First-principles data

When a 2D sheet of Po3Bi2 (untwisted bilayer, Po over a subsurface Po site of the other layer) is calculated with HSE06+D3, the ionization energy is 4.90 eV.
We ran HSE12 on a 2D sheet of GaTeSiAs (remark: doubtful) and found that its ionization energy is 6.04 eV.
When a 2D sheet of PbAt2 (2L, parallel, top-layer At over bottom-layer Pb) is calculated with DFT-LDA, the ionization energy is 6.02 eV.
We ran DFT-LDA on a 2D sheet of ordered In0.5Ga0.5Se (2L, θ = 180°, Se atop Se) (remark: doubtful) and found that its ionization energy is 5.70 eV.
When a 2D sheet of SnZnS2 is calculated with HISS (remark: doubtful), the ionization energy is 4.75 eV.
When a 2D sheet of lutetium oxide bromide (LuOBr) (bilayer, one layer rotated by 180°, Br directly above O) is calculated with DFT-LDA, the ionization energy is 7.28 eV.
We ran HSE06+D3 on a 2D sheet of Sb2S2Te (2L, parallel, top-layer S over bottom-layer Te) and found that its ionization energy is 6.16 eV.
We ran rVV10 on a sheet of Mg2Ga2S5 (two layers, parallel, S over Ga) and found that its ionization energy is 5.70 eV.
When a 2D sheet of germanium monophosphide (GeP) is calculated with HISS, the ionization energy is 6.51 eV.
When a 2D sheet of ZrSeHI is calculated with HSEsol (remark: doubtful), the ionization energy is 4.96 eV.
When a 2D sheet of gallium monoselenide (GaSe) is calculated with PBEsol+D3(BJ), the ionization energy is 5.54 eV.
When a 2D sheet of silicon(IV) sulfide (SiS2) (untwisted bilayer, S over a subsurface S site of the other layer) is calculated with HSE06+D3, the ionization energy is 7.02 eV.